DFT results

r²SCAN+rVV10 run on α-quartz SiO2(0001) (9.7 geminal silanols nm⁻²), band of the O-H stretch of hydrogen-bonded OH bonded to Si (the lower in wavenumber of 2 such; 2 modes per cell) at the reacting site before the step O-H* + SiMe3(NMe2) → O-SiMe3* + HNMe2, in-plane cell area of 1.4 nm² (remark: such values missed their lab check in r2SCAN+rVV10) finished: lowest harmonic frequency in the band = 3420 cm^-1, harmonic frequency ω of the band's highest-frequency mode = 3434 cm^-1